Calculated properties

compound & symmetry & case & functional & DOS near E$_F$ (about ±0.4 eV) [states/eV per atom] \\
\hline
NbSiC2 & P3m1 & +1.5% uniaxial strain along [1-100], other dimensions held & PBE & 0.411 \\
Ti3V2Si3 & P63/mcm & - & PBEsol & 0.692 \\
WZr$_3$Te$_8$ & Imm2 & on the lattice of WMo3Te8 & rev-vdW-DF2 & 0.851 \\
AgSbAsI & Pmc2$_1$ & - & PBE & 0.346 \\